DFT results

Crystal; Symmetry; Functional; Remark; net spin moment [μB/atom]
Pt2In3; P6_3/mmc; r²SCAN; -; 0.00
Sc2Co; I4/mcm; GGA-PBE; -; 0.00
Cs4Li3F7; C2; r²SCAN; -; 0.00
CaAs2O6; P-31m; r²SCAN; -; 0.00
Tl2Si4O9; C2; r²SCAN+rVV10; -; 0.00
NaLuTiO4; Pnma; r²SCAN; -; 0.00
FrSbO3; Fd-3m; HSE06+D3; -; 0.00
TlGeON; Pca2_1; HSE06+D3; -; 0.00
LuMg3; I-43m; r²SCAN; -; 0.00
RaBaPd2P2; P2_1; r²SCAN; -; 0.00
PrPt2B; P6_222; r²SCAN; 4f moments left out; 0.00
Lu2HfO4I2; P-3m1; r²SCAN+D4; -; 0.00
rock-salt HgTe; Fm-3m; GGA-PBE; -; 0.00
scandium oxyfluoride (ScOF); Pbca; r²SCAN+rVV10; -; 0.00
VON; P4/nmm; r²SCAN+D4; -; 0.00
Ba2CuO3; Immm; r²SCAN; -; 0.00
Ba3Re2Os4P6; I4/mmm; r²SCAN; -; 0.00
half-Heusler ZrPtSn; -; r²SCAN+rVV10; -; 0.00
SrCa4O5; I4/m; r²SCAN+rVV10; -; 0.00
Tl2ZnF4; I4/mmm; r²SCAN; -; 0.00
rhodium(III) bromide (RhBr3); C2/m; r²SCAN+rVV10; -; 0.00
BaSeS; C2/m; r²SCAN+rVV10; -; 0.00
pyrolusite (manganese dioxide); -; r²SCANh; -; 0.00
Sc3IrGa3Ge2; P-62m; r²SCAN; -; 0.00
ordered Ba0.5Sr0.5Cu; P6_3mc; r²SCAN+rVV10; -; 0.00
TiCr3B4; Cm; r²SCAN; -; 0.00
Pd4InSb3; Imm2; r²SCAN+rVV10; -; 0.00
Ba2(PO4)I; Pbcm; r²SCAN; -; 0.00
LaYSe3; Pnma; r²SCAN; -; 0.00
KHf4Os3Au2; P4/mmm; r²SCAN; -; 0.00
AcS; Fm-3m; GGA-PBE; -; 0.00
cadmium orthoborate (Cd3(BO3)2); Pnnm; r²SCAN; -; 0.00